{"compound": "Ti6FeSb2", "space_group": "P-62m", "method": "r²SCAN", "real part of the dielectric constant at a wavelength of 633 nm": 1.3, "optical dielectric constant (imaginary part, 633 nm)": 21}
{"compound": "W2Ti", "space_group": "Fmmm, No. 69", "method": "r²SCAN", "real part of the dielectric constant at a wavelength of 633 nm": -1.1, "optical dielectric constant (imaginary part, 633 nm)": 23}
{"compound": "cubic perovskite TaSrO3", "space_group": "Pm-3m, No. 221", "method": "r²SCAN", "real part of the dielectric constant at a wavelength of 633 nm": -1.5, "optical dielectric constant (imaginary part, 633 nm)": 0.45}
{"compound": "GaSrBaGe", "space_group": "Amm2, No. 38", "method": "r²SCAN", "real part of the dielectric constant at a wavelength of 633 nm": 8.1, "optical dielectric constant (imaginary part, 633 nm)": 14}
{"compound": "Bi2SnPd7P2", "space_group": "I4/mmm, No. 139", "method": "r²SCAN", "real part of the dielectric constant at a wavelength of 633 nm": -14, "optical dielectric constant (imaginary part, 633 nm)": 25}
{"compound": "Bi3O5", "space_group": "C2/m", "method": "r²SCAN", "real part of the dielectric constant at a wavelength of 633 nm": 5.4, "optical dielectric constant (imaginary part, 633 nm)": 0.80}
{"compound": "Ca4GaSn3", "space_group": "Pmm2", "method": "r²SCAN", "real part of the dielectric constant at a wavelength of 633 nm": 9.6, "optical dielectric constant (imaginary part, 633 nm)": 14}
{"compound": "Ti6FeZn", "space_group": "I4/mmm", "method": "r²SCAN", "real part of the dielectric constant at a wavelength of 633 nm": -0.52, "optical dielectric constant (imaginary part, 633 nm)": 21}
{"compound": "Sc4GePTe2", "space_group": "P2/m, No. 10", "method": "r²SCAN", "real part of the dielectric constant at a wavelength of 633 nm": 5.6, "optical dielectric constant (imaginary part, 633 nm)": 13}
{"compound": "Mo6W", "space_group": "I4/mmm, No. 139", "method": "r²SCAN", "real part of the dielectric constant at a wavelength of 633 nm": 3.9, "optical dielectric constant (imaginary part, 633 nm)": 31}
{"compound": "Pd12Sn3Si", "space_group": "P4/mmm", "method": "r²SCAN", "real part of the dielectric constant at a wavelength of 633 nm": -9.9, "optical dielectric constant (imaginary part, 633 nm)": 37}
{"compound": "Mg8Pd2Sn3", "space_group": "Cmmm", "method": "r²SCAN", "real part of the dielectric constant at a wavelength of 633 nm": -14, "optical dielectric constant (imaginary part, 633 nm)": 24}
{"compound": "In2Zr9Sc", "space_group": "P4/mmm, No. 123", "method": "r²SCAN", "real part of the dielectric constant at a wavelength of 633 nm": -6.2, "optical dielectric constant (imaginary part, 633 nm)": 22}
{"compound": "Ta3CSb", "space_group": "Cmcm", "method": "r²SCAN", "real part of the dielectric constant at a wavelength of 633 nm": 2.7, "optical dielectric constant (imaginary part, 633 nm)": 19}
{"compound": "AlAu8Ge2", "space_group": "Immm, No. 71", "method": "r²SCAN", "real part of the dielectric constant at a wavelength of 633 nm": -14, "optical dielectric constant (imaginary part, 633 nm)": 22}
{"compound": "In2Pd6H", "space_group": "Fm-3m, No. 225", "method": "r²SCAN", "real part of the dielectric constant at a wavelength of 633 nm": -13, "optical dielectric constant (imaginary part, 633 nm)": 30}
{"compound": "Sc2YLaS4", "space_group": "P2/m, No. 10", "method": "r²SCAN", "real part of the dielectric constant at a wavelength of 633 nm": -5.2, "optical dielectric constant (imaginary part, 633 nm)": 2.3}
{"compound": "lanthanum manganite (LaMnO3)", "space_group": "P6_3/mmc, No. 194", "method": "r2SCAN+U", "real part of the dielectric constant at a wavelength of 633 nm": 4.4, "optical dielectric constant (imaginary part, 633 nm)": 0.98}
{"compound": "MgAu8In2", "space_group": "C2/m", "method": "r²SCAN", "real part of the dielectric constant at a wavelength of 633 nm": -20, "optical dielectric constant (imaginary part, 633 nm)": 15}
{"compound": "TbAuSn", "space_group": "P63mc", "method": "r²SCAN", "real part of the dielectric constant at a wavelength of 633 nm": 19, "optical dielectric constant (imaginary part, 633 nm)": 31}
{"compound": "Mn4Ag3SrO12", "space_group": "Im-3, No. 204", "method": "r2SCAN+U", "real part of the dielectric constant at a wavelength of 633 nm": 4.9, "optical dielectric constant (imaginary part, 633 nm)": 4.6}
{"compound": "Al3Mg9Ca", "space_group": "C2/m, No. 12", "method": "r²SCAN", "real part of the dielectric constant at a wavelength of 633 nm": -27, "optical dielectric constant (imaginary part, 633 nm)": 20}
{"compound": "ScCoCuSi2", "space_group": "I-4m2", "method": "r²SCAN", "real part of the dielectric constant at a wavelength of 633 nm": -1.4, "optical dielectric constant (imaginary part, 633 nm)": 17}
{"compound": "CaMg2Ga2", "space_group": "I4/mmm", "method": "r²SCAN", "real part of the dielectric constant at a wavelength of 633 nm": -15, "optical dielectric constant (imaginary part, 633 nm)": 18}